Calculated properties

crystal  space group  system  theory  remark  result
polar o-phase of Hf$_{0.5}$Zr$_{0.5}$O$_{2}$ (Pca2₁)  -  ε = 0% (biaxial), (011) film, Hf$_{16}$Zr$_{16}$O$_{64}$ SQS supercell, uniform P reversal, oxygen moving across the cation planes via a Pbcm structure  DFT-LDA  the same calculation in r2SCAN+rVV10 missed its lab check; real films switch at far lower fields  intrinsic coercive field from the path's steepest slope (forward) 16.6 MV/cm; intrinsic coercive field from the path's steepest slope (backward) 16.9 MV/cm
(2×2) reconstruction of clean GaAs(111)B  -  reaction PH2C(CH3)3(g) → PHC(CH3)3* + H* (dissociative adsorption) at two atoms of one trimer (bare As and bare As), 1.66 nm² slab cell  HSE06-D3(BJ)//r²SCAN+rVV10  r2SCAN+rVV10 missed its lab check on barriers  activation barrier (from the adsorbed state) 2.43 eV; transition-state energy (relative to the separated reactants) 1.80 eV; reverse barrier 2.05 eV; overall barrier (largest rise from any state to a later one) 2.43 eV
monoclinic zirconium oxide  -  Y$_{\mathrm{Zr}}$ defect, μ$_{tot}$(q = +1) = 2 μB, μ$_{tot}$(q = 0) = 1 μB, q = +1 in a metastable atomic configuration  HSE  the same atoms are lower as another defect  mass-weighted displacement ΔQ between the charge states (+1/0) 2.45 amu^½ Å; largest displacement of an atom between the charge states (+1/0) 0.15 Å
Be:HfO$_{2}$ in the antipolar Pbca phase, 3.12 cation% Be, with compensating V_O on 1.56% of O sites  -  on a (001) polar-phase template at 0% epitaxial strain, in its own energetically favored orientation, one Hf$_{31}$BeO$_{63}$ quasirandom configuration  r²SCAN+rVV10  not checked against measurements  shortest edge of the pseudocubic cell 5.000 Å; middle edge of the pseudocubic cell 5.032 Å; longest edge of the pseudocubic cell 5.232 Å
wurtzite gallium(III) nitride  P6$_{3}$mc  Mg$_{\mathrm{Ga}}$-Be$_{\mathrm{Ga}}$ associate, charge -1, spin 1/2, about C1 symmetry, nucleus: Ga with 4 N at 1.94 to 1.96 Å, 3.44 Å from the atom with the most spin  DD-PBE0 on HSE06 geometries  the isotropic part lacks core polarization  isotropic ⁶⁹Ga hyperfine coupling a -17.9 MHz; axial ⁶⁹Ga hyperfine coupling b (A∥ = a + 2b) 0.48 MHz
thermal ALD recipe for Ni2Al3 that doses nickel 2,4-pentanedionate (Ni(acac)2), AlCl3 and H2 in that order onto the Al-terminated Ni2Al3(10-11) substrate  -  doses: 10 Pa for 2 s then 100 Pa for 10 s then 100 Pa for 10 s, with 5 s purges, acac: acetylacetonate  a mean-field microkinetic model on r²SCAN+rVV10//rev-vdW-DF2 (worse than guessing on published processes)  this model missed its lab check; the precursor already loosens a ligand as it lands; the model has no sink for the precursor's carbon, so any that stays limits growth; saturation is unsure, as dense layers rebuild the surface; no growth of Ni2Al3, with solid Al2O3 favoured; that may be false, as this functional puts deposition too far uphill  net Al growth per cycle (100 °C) 0.00 atoms/nm²; net Ni growth per cycle (100 °C) 0.00 atoms/nm²; net Al growth per cycle (400 °C) -0.020 atoms/nm²; net Ni growth per cycle (400 °C) -0.013 atoms/nm²
aqueous cleavage of the Si-O bond of Si(C(CH3)3)(OH)2-OSiH3 (a cluster model of a low-k film or a silane's monolayer) by water  -  +3 explicit H2O, pure H2O, associative  ωB97M-V/SMD//B3LYP-D4  this method missed its lab check  Gibbs energy of the reactant complex relative to the separated reactants (25 °C) 10.5 kJ/mol; Gibbs energy of the intermediate relative to the separated reactants (adduct, 25 °C) 119.3 kJ/mol; Gibbs energy of the product complex relative to the separated reactants (25 °C) 26.7 kJ/mol
Ruddlesden-Popper form of Sr$_{4}$Sn$_{3}$O$_{10}$  -  unstressed P21/c structure  r²SCAN+rVV10  not checked against measurements; the Ruddlesden-Popper cell can't hold tilts that may lower it  effective coordination number of Sn 6; largest displacement of Sn from its ideal site 0.08 Å; largest displacement of O from its ideal site 0.39 Å
In-Ga-Zn oxide (amorphous, 4:1:1 metal atomic ratio)  -  Zn atom (bonded to 4 O at 1.92 to 2.07 Å), undefected host, quenched structure no. 7  r²SCAN with semicore states  such values missed their lab check; a learned potential made the glass  quadrupole coupling C_Q of ⁶⁷Zn 19.7 MHz
(111) surface of TiN with a full NH overlayer where the next nitrogen layer would lie  -  O atom (bonded to O, and to Ti of the surface; one of 2 alike) of intact adsorbed O2, adsorbate coverage of 1.08 per nm²  PBEsol ΔSCF on r²SCAN+rVV10 geometries  not checked against measurements; an idealized termination; a bond of the surface opens  core-level O 1s binding-energy shift (relative to O bonded to 2 H in gaseous H2O, after adding the adsorbate-free surface's work function) -6.23 eV
C substituting for Si at the coincidence interface of tetragonal WSi2(110) with Ta-terminated WC-type TaN(0001)  -  one solute atom per 0.71 nm², matched at 4:9 surface cells, rotated by 0.2°, TaN strained by 3.1% and 2.3%  RPBE  the same calculation in r2SCAN missed its lab check; an idealized interface, with no sites tried inside the TaN; the conductor would break within itself first  Rice-Wang change in the work of separation per solute atom (negative if embrittling) (solute on the TaN fracture surface) -0.78 eV
hexagonal La$_{2}$O$_{3}$(0001), initially bare, with 5.8 O per nm² each replaced by 2 Br  -  lateral cell area of 1.20 nm²  r²SCAN+rVV10  a rebuilt layer, which a real surface needn't reach  mean Bader charge before the modification (lifted surface La bonded to 4 Br of the added atoms) 2.09 e; mean Bader charge after the modification (lifted surface La bonded to 4 Br of the added atoms) 2.05 e; mean length of the intact back bonds to O before the modification (lifted surface La bonded to 4 Br of the added atoms) 2.561 Å; mean length of the intact back bonds to O after the modification (lifted surface La bonded to 4 Br of the added atoms) 2.294 Å
bare Rh(111)  -  band of the antisymmetric N-C stretch of CH3 bonded to N (mixed with the rock of CH3 bonded to N; the higher in wavenumber of 2 such; one mode per cell) at the reacting site before the step NMe2* + H* → HNMe2 (earlier: HNMe2 dissociates at a bond to H), 1.0 nm² cell  r²SCAN+rVV10  -  mean length of the stretching bonds 1.466 Å; Cartesian force constant between the bond's two atoms (along the bond) 17.9 eV/Å²; share of the named motion in the band 48 %
hydroxylated m-HfO$_{2}$(001) surface at a bridging OH coverage of 7.6 nm⁻²  -  band of the antisymmetric Hf-O stretch of O bonded to three Hf (mixed with the symmetric Hf-O stretch of OH bonded to two Hf; the 3rd highest in wavenumber of 3 such; one mode per cell) at the reacting site after the step O-H* + HfCl4 → O-HfCl3* + HCl, lateral cell size 1.1 nm²  r²SCAN+rVV10  not checked against measurements; the product may have lower forms; less sure, as it couples to atoms that were held  infrared intensity (per cell, field normal to the surface) 1.2 km/mol
germanium-I  -  Li$_{\mathrm{i}}$-Ga$_{\mathrm{Ge}}$ associate, at the measured lattice, charge 0, C3v symmetry, local vibrational mode: the highest of 2, mainly a stretch of Ga-Li  RPBE  -  harmonic wavenumber (64-site cell, one k-point) 384 cm-1
amorphous In-Zn oxide (In:Zn = 5:1)  -  O atom (bonded to 3 In and 1 Zn; 3.34 Å from the defect) at interstitial H (charge -1; as a hydroxyl; nearest metals Zn at 2.5 Å, In at 2.6 Å, In at 2.6 Å, In at 2.7 Å and In at 3.1 Å)  HSE06 on r²SCAN geometries  such values missed their lab check; a learned potential made the glass; it may ionize in a larger cell; metals trap two of the electrons, and in HSE06 such forms are almost never as stable as charge +1; includes a lasting rearrangement of the glass  quadrupole coupling C_Q of ¹⁷O -2.14 MHz